First-principles data

| crystal | symmetry | case | functional | remark | result |
|---|---|---|---|---|---|
| CsAsSe$_2$ | Pbca | point defect Cs$_{\mathrm{i}}$ | DD-RSH-CAM | further charges may be stable | transition level above valence band (+1/0) 1.76 eV; transition level below conduction band (+1/0) 0.74 eV |
| TiSn$_2$O$_6$ | P4$_2$/mnm | (101)-oriented surface, terminated by a half-occupied layer of Ti, with O beneath | r²SCAN | - | theoretical gap at face 2.23 eV |
| Ge$_7$Si$_{25}$ | P1 | (001)-oriented surface, Ge$_3$Si-terminated, with GeSi$_3$ beneath, from the bulk band edges | r²SCAN | - | ionization potential 4.9 eV |
| Cs2C2O4 | P21/c | N on O's site, site 4e at 0.23 0.05 0.33 | HSE06 | - | transition level above valence band (+1/0) 3.02 eV; transition level below conduction band (+1/0) 2.89 eV; transition level above valence band (0/-1) 3.11 eV; transition level below conduction band (0/-1) 2.80 eV |
| PrPt$_4$B | P6/mmm | (10$\bar{1}$1)-oriented surface, Pt-terminated, with Pt and 2 Pt beneath | r²SCAN | - | work function 5.0 eV |
| SrNb2O6 | P21/c | neutral Sr vacancy, Sr-rich | r²SCAN | - | formation energy 10.8 eV |
| Na$_3$CoO$_3$ | P$\bar{1}$ | (11$\bar{2}$)-oriented surface, Na-terminated, with O beneath | r2SCAN+U | - | outer atoms move out from slab middle (Na) -0.28 Å |
| La2SiO5 | C2/c | O vacancy, site 8f at 0.02 0.09 0.89 | HSE06 | further charges may be stable | transition level above valence band (-1/-2) 6.17 eV; transition level below conduction band (-1/-2) 0.11 eV |